Simulation summary

PBEsol ΔSCF on r2SCAN+rVV10 geometries run on uncovered (110) face of tungsten, surface W atom (bonded to 10 W, and to 2 C of the adsorbate; level with the adsorbate-free surface's top heavy atom; one of 2 alike) beside intact adsorbed RuCp2, coverage = 0.88/nm2 (remark: its lab check passed, but had no case like this; partly dissociated, with a bond stretched by over 18%) finished: W 4f7/2 core-level binding energy (CLBE, Fermi-level reference, aligned to one measured peak) = 31.10 eV, XPS chemical shift of W 4f7/2 from the substrate component = -0.30 eV